DFT results

With DFT (r2SCAN), we obtain for Al₂Bi₈CrO₃₆Si₉ (P1) a net magnetization of 0.00 μB/atom. With DFT (r2SCAN), we obtain for NbPtAl (Imma) a net magnetization of 0.00 μB/atom. With DFT (r2SCAN), we obtain for Al₂As₃Ga (Cc) a net magnetization of 0.00 μB/atom. With DFT (r2SCAN), we obtain for Al₁₃Ca₃Gd₉N₄O₄₄Si₇ (C2) (remark: the magnetic order is undecided) a net magnetization of 0.09 μB/atom. With hybrid DFT (HSE06), we obtain for Ca3Al2Si3O12 (Ia-3d) a net magnetization of 0.00 μB/atom. With DFT (r2SCAN), we obtain for Si₂₉Te (I4̄) a net magnetization of 0.00 μB/atom. Calculations on ClInO (R3m) with r2SCAN+rVV10 yield a net magnetization of 0.00 μB/atom. Calculations on FeO₄Ta (P4̄2₁m) with DFT (r2SCAN) yield a net magnetization of 0.00 μB/atom.